Task: estimate the PBEsol on r2SCAN+rVV10 geometries result for a free-standing (001) film of 6 cation layers cut from polar orthorhombic (Pca21) HfO2 (polar axis c, 1×2 cell, with 2 × (OH⁻ added on the positive face and H⁺ added on the negative face), doped with 2 Lu for Hf and 1 O vacancy per 52 Å² cell, dopants in the outermost cation layer at the polarization's positive face) (remark: not checked against measurements; includes a lasting rearrangement of the host; sensitive to the arrangement of H).
Answer: doping-induced shift of the vacuum level at the positive polar face relative to that at the negative polar face -0.11 eV

Q: What does r2SCAN on r2SCAN+rVV10 geometries give for a free-standing (001) slab of polar orthorhombic (Pca21) HfO2 with 6 cation layers (polar axis c, 1×2 cell, with 2 × (OH⁻ added on the positive face and H⁺ added on the negative face), doped with 1 Nb for Hf and 1 N for O per 52 Å² cell, dopants in the outermost cation layer at the polarization's negative face) (remark: not checked against measurements; sensitive to the arrangement of H)?
A: The doping-induced shift of the vacuum level at the positive polar face relative to that at the negative polar face is -1.30 eV.

Task: estimate the PBEsol on r2SCAN+rVV10 geometries result for a free-standing (001) slab of polar orthorhombic (Pca21) HfO2 with 6 cation layers (polar c axis, 1×2 cell, 2 OH⁻ on the P+ face and 2 H⁺ on the P− face, 1 Ca_Hf + 1 V_O per 52 Å² cell, Ca in the outermost cation layer of the P− face) (remark: not checked against measurements; sensitive to the arrangement of H).
Answer: doping-induced shift of the vacuum level at the positive polar face relative to that at the negative polar face 0.05 eV

Q: What does LDA on r2SCAN+rVV10 geometries give for a free-standing (001) slab of polar orthorhombic (Pca21) ZrO2 with 6 cation layers (polar axis c, 1×2 cell, with 2 × (OH⁻ added on the positive face and H⁺ added on the negative face), doped with 1 Ti for Zr per 53 Å² cell, dopants in the middle layers) (remark: not checked against measurements; sensitive to the arrangement of H; its sign can depend on which middle layer the dopants took)?
A: The doping-induced shift of the vacuum level at the positive polar face relative to that at the negative polar face is 0.04 eV.

Task: estimate the PBEsol on r2SCAN+rVV10 geometries result for a free-standing (001) film of 6 cation layers cut from polar orthorhombic (Pca21) HfO2 (polar axis c, 1×2 cell, with 2 × (OH⁻ added on the positive face and H⁺ added on the negative face), doped with 2 Sc for Hf and 1 O vacancy per 52 Å² cell, dopants in the outermost cation layer at the polarization's positive face) (remark: not checked against measurements; sensitive to the arrangement of H).
Answer: doping-induced shift of the vacuum level at the positive polar face relative to that at the negative polar face -0.10 eV

Q: What does r2SCAN+rVV10 give for a free-standing (001) slab of polar orthorhombic (Pca21) HfO2 with 6 cation layers (polar c axis, 1×2 cell, 2 OH⁻ on the P+ face and 2 H⁺ on the P− face, 2 La_Hf + 1 V_O per 52 Å² cell, La in the outermost cation layer of the P+ face) (remark: not checked against measurements; sensitive to the arrangement of H)?
A: The doping-induced shift of the vacuum level at the positive polar face relative to that at the negative polar face is -0.35 eV.

Q: What does r2SCAN on r2SCAN+rVV10 geometries give for a free-standing (001) slab of polar orthorhombic (Pca21) HfO2 with 6 cation layers (polar c direction, each 52 Å² 1×2 cell carrying 2 OH⁻ on its positive polar surface and as many H⁺ on its negative one, with 1 Ti in place of Hf in the outermost cation plane on the negative side) (remark: not checked against measurements; sensitive to the arrangement of H)?
A: The doping-induced shift of the vacuum level at the positive polar face relative to that at the negative polar face is -0.02 eV.

Q: What does r2SCAN+rVV10 give for a free-standing (001) film of 6 cation layers cut from polar orthorhombic (Pca21) Hf0.5Zr0.5O2 (polar axis c, Hf and Zr in alternate planes, 1×2 cell, with 2 × (OH⁻ added on the positive face and H⁺ added on the negative face), doped with 1 Sr for Hf and 1 O vacancy per 53 Å² cell, dopants in the outermost cation layer at the polarization's positive face) (remark: not checked against measurements; includes a lasting rearrangement of the host; sensitive to the arrangement of H)?
A: The doping-induced shift of the vacuum level at the positive polar face relative to that at the negative polar face is 0.56 eV.

Q: What does PBEsol on r2SCAN+rVV10 geometries give for a free-standing (001) slab of polar orthorhombic (Pca21) HfO2 with 6 cation layers (polar axis c, 1×2 cell, with 2 × (OH⁻ added on the positive face and H⁺ added on the negative face), doped with 1 Ta for Hf and 1 N for O per 52 Å² cell, dopants in the outermost cation layer at the polarization's negative face) (remark: not checked against measurements; includes a lasting rearrangement of the host; sensitive to the arrangement of H)?
A: The doping-induced shift of the vacuum level at the positive polar face relative to that at the negative polar face is -1.42 eV.

Task: estimate the r2SCAN+rVV10 result for a free-standing (001) film of 6 cation layers cut from polar orthorhombic (Pca21) HfO2 (polar axis c, 1×2 cell, with 2 × (OH⁻ added on the positive face and H⁺ added on the negative face), doped with 2 In for Hf and 1 O vacancy per 52 Å² cell, dopants in the outermost cation layer at the polarization's positive face) (remark: not checked against measurements; includes a lasting rearrangement of the host; sensitive to the arrangement of H).
Answer: doping-induced shift of the vacuum level at the positive polar face relative to that at the negative polar face 0.70 eV

Task: estimate the r2SCAN on r2SCAN+rVV10 geometries result for a free-standing (001) slab of polar orthorhombic (Pca21) HfO2 with 6 cation layers (polar axis c, 1×2 cell, with 2 × (OH⁻ added on the positive face and H⁺ added on the negative face), doped with 1 Al for Hf and 1 interstitial H per 52 Å² cell, dopants in the middle layers) (remark: not checked against measurements; sensitive to the arrangement of H; its sign can depend on which middle layer the dopants took).
Answer: doping-induced shift of the vacuum level at the positive polar face relative to that at the negative polar face 0.08 eV

Q: What does r2SCAN+rVV10 give for a free-standing (100) slab of polar orthorhombic (Pca21) Hf0.5Zr0.5O2 with 6 cation layers (polar axis c, Hf and Zr in alternate planes, 1×2 cell, bare, doped with 2 La for Hf and 1 O vacancy per 51 Å² cell, dopants in the middle layers) (remark: not checked against measurements; the doped film is only metastable; its sign can depend on which middle layer the dopants took)?
A: The ΔE_vac(doped) − ΔE_vac(undoped), both taken as the originally higher-E_vac face minus the originally lower one is -0.74 eV.